crystal; case; method; remark; lower end of the estimated range of log10 of the TiN(100) versus Si3N4 uptake-rate ratio at 150 °C; log10 of the TiN(100)/Si3N4 uptake rate ratio, upper limit, at 150 °C
clean TiN(100) versus NH2/NH-terminated amorphous Si3N4 (4.3 and 4.3 nm⁻², respectively); "initial uptake of tricarbonyl(2,3-dimethylbutadiene)ruthenium after the inhibitor bis(dimethylamino)dimethylsilane (100 Pa; a layer with a one-molecule gap in each cell wherever it stays), precursor at 10 Pa"; transition-state theory on optB88-vdW//r2SCAN+rVV10 (no better than guessing on published processes); "r2SCAN+rVV10 missed its lab check on sticking probabilities; first steps on ideal surfaces, not a film's selectivity; one patch of a glass that a learned potential made; the limits are for a further step that takes 1 s or no time; the slab has a lower form; this approach missed its lab check on selectivity; uptake on TiN(100) is rough"; -9.9; 14.2